First-principles data

formula & symmetry & system & theory & electron work function [eV] & experiment \\
\hline
hexagonal NiLa$_2$Si$_3$ & P$\bar{6}$m2 & (11$\bar{2}$0) face, 6.0 Å film & PBE & 3.4 & - \\
orthorhombic HfTi$_2$CN$_2$ & Immm & (010) face, 6.6 Å film & PBEsol & 3.0 & - \\
orthorhombic MoW$_3$Si$_8$ & Cmmm & (010) face, 7.8 Å film & PBEsol & 4.5 & - \\
W2MoSi6 & - & (001) film, about 10 Å thick ({100} on the underlying tetragonal axes) & PBEsol & 5.1 & - \\
tetragonal TiHf$_2$C$_2$O & I4/mmm & (110) face, 6.8 Å film & WC & 3.0 & - \\
WMoN2 & P3m1 & (11-20) surface, 7.3 Å film & PBEsol & 4.3 & - \\
orthorhombic PtCo$_2$Fe & Pmmm & (110) face, 6.3 Å film & PBE & 4.8 & - \\
WTa & - & film with its surfaces parallel to the (100) planes, about 8 Å thick, with Ti for the outermost Ta & PBEsol & 3.8 & - \\
ThBiSe & P4/nmm & (101) surface, 11.6 Å film & PBEsol & 4.0 & - \\
C49 titanium disilicide & Cmcm & (001) face, 7.1 Å film & PBEsol & 4.5 & TiSi2 (Fddd): work function 3.95 eV \\
antimony tritelluride & - & neutral Te on the Sb site (Te$_\text{Sb}$) in a sheet, 35-atom cell & revPBE & 3.9 & - \\
tetragonal Pd$_2$CaGe$_2$ & I4/mmm & (100) face, 8.7 Å film & LDA & 4.3 & - \\